Calculated properties

Sn substituting for Fe (next to 8 Fe) in Fe11Si5 (Pm-3m) (4.55% Sn) was studied in DFT-PBEsol, where its density of states within about 0.4 eV of the Fermi level equals 0.715 states/eV per atom, its spin polarisation near the Fermi level equals 35.07 %, its net spin moment of the cell equals 20.12 μB and its largest spin moment on one atom equals 2.581 μB.
Within DFT-HSE06, the (100) surface plane of HKPd (Cmcm) (10.9 Å thick layer) is found to have a surface energy of 0.30 J/m².
The (001) surface plane of chi-C2Fe5 (7.3 Å thick layer) was studied in DFT-HSE06, where its net moment equals 1.81 μB per atom.
Within DFT-PBEsol, Co2FeNi2 (P-1) is found to have a density of states within about 0.4 eV of the Fermi level of 1.151 states/eV per atom, a spin polarisation near the Fermi level of -53.90 % and a largest spin moment on one atom of 2.473 μB.